{"formula": "reaction Mo((CH3)3CN)2(N(CH3)2)2* → Mo((CH3)3CN)2(CH3NCH2)(N(CH3)2)* + H* on Si-terminated tetragonal MoSi2(112) precovered with 19.4 Mo per nm²", "case": "lateral cell area: 1.65 nm²", "xc": "harmonic transition-state theory on rev-vdW-DF2", "remark": "this method missed its lab check on clean surfaces' barriers; only an estimate, as no saddle converged; may be too fast, as any rise to the separated fragments isn't counted", "log10 of the reactive sticking probability at 300 °C": 0.0}
{"formula": "surface reaction O2(ad) → 2 O(ad) on Ir(111) with coadsorbed cyclopentadienyl at 1.2 nm⁻²", "case": "lateral cell area: 1.61 nm²", "xc": "harmonic transition-state theory on RPBE//rev-vdW-DF2", "remark": "any barrier to entering the layer is left out", "log10 of the reactive sticking probability at 300 °C, assuming no blocking by the layer": 0.0}
{"formula": "reaction Ni(tmeda)Cl2* → Ni(tmeda)Cl* + Cl* on Ni/Si-terminated NiSi(111) precovered with 5.2 Cl per nm²", "case": "1.54 nm² cell, tmeda: tetramethylethylenediamine", "xc": "harmonic transition-state theory on optB88-vdW//rev-vdW-DF2", "remark": "the same calculation in rev-vdW-DF2 missed its lab check on clean surfaces' barriers; the layer rearranges into a higher form than its reference, and a lower one may exist; the search may have missed a lower arrangement of the layer; any barrier to entering the layer is left out; may be too fast, as any rise to the separated fragments isn't counted", "log10 of the reactive sticking probability at 300 °C, assuming no blocking by the layer": 0.0}
{"formula": "the reaction SiH3CH3* → CH3* + SiH3* on Si-terminated tetragonal WSi2(112) precovered with 8.0 Cl per nm²", "case": "1.24 nm² cell", "xc": "harmonic transition-state theory on r2SCAN+rVV10//rev-vdW-DF2", "remark": "the same calculation in rev-vdW-DF2 missed its lab check on clean surfaces' barriers; the layer has a lower arrangement that the search missed; the surface itself rearranges; counts from the reactant's rearranged layer; the top may be too high, as its layer is in a higher form than the reactant's; may include a further rebuilding of the surface; only an estimate, as no saddle converged", "log10 of the reactive sticking probability at 300 °C, assuming no blocking by the layer": -30.1}
{"formula": "CH3OH* → CH3O* + H* on Rh(211) precovered with 2.8 CH2CHCH2/nm²", "case": "lateral cell area: 1.07 nm²", "xc": "harmonic transition-state theory on optB88-vdW//rev-vdW-DF2", "remark": "the same calculation in rev-vdW-DF2 missed its lab check on clean surfaces' barriers; any barrier to entering the layer is left out", "log10 of the reactive sticking probability at 300 °C, assuming no blocking by the layer": -3.1}
{"formula": "the reaction TaCl5* → TaCl4* + Cl* on Si-terminated TaSi2(10-12) precovered with 6.5 CH3 per nm²", "case": "1.53 nm² cell", "xc": "harmonic transition-state theory on RPBE//rev-vdW-DF2", "remark": "the surface itself rearranges; the layer rearranges into a higher form than its reference, and a lower one may exist; getting through the layer probably has a higher barrier; no saddle, and the path may rise further; may be too fast, as any rise to the separated fragments isn't counted", "log10 of the reactive sticking probability at 300 °C, assuming no blocking by the layer": -33.9}
{"formula": "fragmentation of adsorbed SiH3CH3 into adsorbed SiH2CH3 and one hydrogen adatom on the Si-terminated (111) face of C54 TiSi2 precovered with fluorine at an areal density of 15.4 atoms/nm²", "case": "lateral cell area: 1.36 nm²", "xc": "harmonic transition-state theory on r2SCAN+rVV10//rev-vdW-DF2", "remark": "the same calculation in rev-vdW-DF2 missed its lab check on clean surfaces' barriers; the layer has a lower arrangement that the search missed; the surface itself rearranges; counts from the reactant's rearranged layer; the top may be too high, as its layer is in a higher form than the reactant's; may include a further rebuilding of the surface", "log10 of the reactive sticking probability at 300 °C, assuming no blocking by the layer": -20.7}
{"formula": "the reaction CH3CH2I* → CH2CH2I* + H* on Mo(110) precovered with 2.9 (CH3)3CN per nm²", "case": "1.75 nm² cell", "xc": "harmonic transition-state theory on rev-vdW-DF2", "remark": "this method missed its lab check on clean surfaces' barriers; the barrier may be too high, as the path starts above the reactants' lowest state; the path may rise further; any barrier to entering the layer is left out; only an estimate, as no saddle converged; further bonds break past the saddle", "log10 of the reactive sticking probability at 300 °C, assuming no blocking by the layer": -2.0}
{"formula": "CoH(PF3)4* → CoH(PF3)3* + PF3* step on a mixed Co/Si-terminated CoSi(100) slab carrying 10.2 co-adsorbed H per nm²", "case": "lateral cell area: 1.56 nm²", "xc": "harmonic transition-state theory on RPBE//rev-vdW-DF2", "remark": "only an estimate, as no saddle converged; may be too fast, as any rise to the separated fragments isn't counted", "log10 of the reactive sticking probability at 300 °C, assuming no blocking by the layer": -39.2}
{"formula": "H loss from SiH3N(CH3)2* to give SiH2N(CH3)2* and H* on the Si-terminated (10-12) facet of NbSi2 already carrying 13.7 Si adatoms per nm²", "case": "lateral cell area: 1.53 nm²", "xc": "harmonic transition-state theory on RPBE//rev-vdW-DF2", "remark": "the layer has a lower arrangement that the search missed; the barrier may be too high, as the path starts above the reactants' lowest state; may be too fast, as any rise to the separated fragments isn't counted", "log10 of the reactive sticking probability at 300 °C": -11.8}
{"formula": "reaction Al(N(CH3)2)3* → Al(N(CH3)2)2* + N(CH3)2* on Al-terminated RuAl(100) precovered with 1.9 chd per nm²", "case": "1.61 nm² cell, chd: 1,3-cyclohexadiene", "xc": "harmonic transition-state theory on RPBE//rev-vdW-DF2", "remark": "the layer rearranges into a higher form than its reference, and a lower one may exist; may be too fast, as any rise to the separated fragments isn't counted", "log10 of the reactive sticking probability at 300 °C, assuming no blocking by the layer": -24.9}
{"formula": "the reaction Ru(acac)2(CO)2* → Ru(CH3C(O)CHC(CH2)O)(acac)(CO)2* + H* on Ru(0001) precovered with 7.5 O per nm²", "case": "1.59 nm² cell, acac: acetylacetonate", "xc": "harmonic transition-state theory on r2SCAN+rVV10//rev-vdW-DF2", "remark": "the same calculation in rev-vdW-DF2 missed its lab check on clean surfaces' barriers; any barrier to entering the layer is left out; may be too fast, as any rise to the separated fragments isn't counted", "log10 of the reactive sticking probability at 300 °C, assuming no blocking by the layer": 0.0}
{"formula": "MoF6* → MoF5* + F* over Si-terminated Mo3Si(110) in the presence of 5.9 CH3 per nm²", "case": "lateral cell area: 1.35 nm²", "xc": "harmonic transition-state theory on r2SCAN+rVV10//rev-vdW-DF2", "remark": "the same calculation in rev-vdW-DF2 missed its lab check on clean surfaces' barriers; the layer rearranges into a higher form than its reference, and a lower one may exist; any barrier to entering the layer is left out; DFT didn't follow the whole path; may be too fast, as any rise to the separated fragments isn't counted", "log10 of the reactive sticking probability at 300 °C, assuming no blocking by the layer": 0.0}
{"formula": "reaction HCl* → Cl* + H* on Si-terminated CoSi2(111) precovered with 5.4 N per nm²", "case": "lateral cell area: 1.12 nm²", "xc": "harmonic transition-state theory on r2SCAN+rVV10//rev-vdW-DF2", "remark": "the same calculation in rev-vdW-DF2 missed its lab check on clean surfaces' barriers; the surface itself rearranges; counts from the reactant's rearranged layer; may include a further rebuilding of the surface; the layer is metastable", "log10 of the reactive sticking probability at 300 °C, assuming no blocking by the layer": -0.9}
{"formula": "splitting of SiH3CH3* into CH3* and SiH3* on the silicon-terminated (111) face of NiSi2 already carrying 9.5 adsorbed chlorine atoms per square nanometer", "case": "lateral cell area: 1.15 nm²", "xc": "harmonic transition-state theory on rev-vdW-DF2", "remark": "this method missed its lab check on clean surfaces' barriers; the barrier may be too high, as the path starts above the reactants' lowest state; the surface itself rearranges; the layer rearranges into a higher form than its reference, and a lower one may exist", "log10 of the reactive sticking probability at 300 °C, assuming no blocking by the layer": -28.5}
{"formula": "reaction Cu(hfac)(vtms)* → Cu(hfac)* + vtms* on Al-terminated θ-CuAl2(001) precovered with 1.6 hfac per nm²", "case": "1.83 nm² cell, hfac: hexafluoroacetylacetonate, vtms: vinyltrimethylsilane, SiC5H12", "xc": "harmonic transition-state theory on RPBE//rev-vdW-DF2", "remark": "the surface itself rearranges; the layer rearranges into a higher form than its reference, and a lower one may exist; may be too fast, as any rise to the separated fragments isn't counted; further bonds break past the saddle", "log10 of the reactive sticking probability at 300 °C, assuming no blocking by the layer": -16.7}
{"formula": "the reaction NiCp(NO)* → Ni(cyclo[CCHCHCHCH])(NO)* + H* on Al/Ni-terminated NiAl(110) precovered with 4.3 C2H5 per nm²", "case": "0.94 nm² cell", "xc": "harmonic transition-state theory on RPBE//rev-vdW-DF2", "remark": "the barrier may be too high, as the path starts above the reactants' lowest state; the layer rearranges into a higher form than its reference, and a lower one may exist; may be too fast, as any rise to the separated fragments isn't counted", "log10 of the reactive sticking probability at 300 °C, assuming no blocking by the layer": -31.6}
{"formula": "reaction Sc(N(CH3)2)3* → Sc(CH3NCH2)(N(CH3)2)2* + H* on Al/Sc-terminated Al3Sc(111) precovered with 15.3 Al per nm²", "case": "lateral cell area: 2.03 nm²", "xc": "harmonic transition-state theory on RPBE//rev-vdW-DF2", "remark": "the barrier may be far too high, as the path may not begin at the reactant's lowest pose; the surface itself rearranges; only an estimate, as no saddle converged; may be too fast, as any rise to the separated fragments isn't counted", "log10 of the reactive sticking probability at 300 °C": 0.0}
{"formula": "the reaction Ni(CH2CHCH2)(Cp)* → Ni(CH2CCH2)(Cp)* + H* on Ni-terminated δ-Ni2Si(100) (axes b < a < c) precovered with 4.8 I per nm²", "case": "1.05 nm² cell", "xc": "harmonic transition-state theory on r2SCAN+rVV10//rev-vdW-DF2", "remark": "the same calculation in rev-vdW-DF2 missed its lab check on clean surfaces' barriers; the barrier may be too high, as the path starts above the reactants' lowest state; the layer rearranges into a higher form than its reference, and a lower one may exist; a lower path may have been missed; any barrier to entering the layer is left out; may be too fast, as any rise to the separated fragments isn't counted", "log10 of the reactive sticking probability at 300 °C, assuming no blocking by the layer": -5.4}
{"formula": "reaction SiH3N(CH3)2* → SiH2N(CH3)2* + H* on Si-terminated PtSi(011) (axes b < a < c) precovered with 3.8 CH3 per nm²", "case": "lateral cell area: 1.58 nm²", "xc": "harmonic transition-state theory on RPBE//rev-vdW-DF2", "remark": "any barrier to entering the layer is left out; may be too fast, as any rise to the separated fragments isn't counted", "log10 of the reactive sticking probability at 300 °C, assuming no blocking by the layer": -13.8}
{"formula": "reaction IrCl(CO)3* → Ir(CO)3* + Cl* on Si-terminated IrSi(011) (axes b < a < c) precovered with 7.6 Cl per nm²", "case": "lateral cell area: 1.57 nm²", "xc": "harmonic transition-state theory on rev-vdW-DF2", "remark": "this method missed its lab check on clean surfaces' barriers; the barrier may be far too high, as the path may not begin at the reactant's lowest pose; the layer rearranges into a higher form than its reference, and a lower one may exist; may be too fast, as any rise to the separated fragments isn't counted", "log10 of the reactive sticking probability at 300 °C, assuming no blocking by the layer": -7.7}
{"formula": "the reaction Rh(CH2CHCH2)(CO)2* → Rh(CH2CCH2)(CO)2* + H* on Si-terminated MnP-type RhSi(011) (axes b < a < c) precovered with 7.6 Cl per nm²", "case": "1.58 nm² cell", "xc": "harmonic transition-state theory on RPBE//rev-vdW-DF2", "remark": "the layer rearranges into a higher form than its reference, and a lower one may exist; the barrier may be too low, as DFT didn't follow the whole path; may be too fast, as any rise to the separated fragments isn't counted", "log10 of the reactive sticking probability at 300 °C, assuming no blocking by the layer": -30.1}